Simulation summary

Calculations on a full inhibitor layer of butanethiol (bound by BuSH → C4H9S* + ½ H2) on (2×1)-O/W(110) with 1/2 ML of O at 3-fold sites (5.3 molecules per nm² in a 1.70 nm² surface cell) with r2SCAN+rVV10 yield a mean length of the S-W bonds to the surface of 2.54 Å, a mean Bader charge of a molecule's largest adsorbed fragment of -0.40 e and a change in the cell's dipole moment from the uninhibited surface (positive if its positive end points outward) of 1.71 e Å.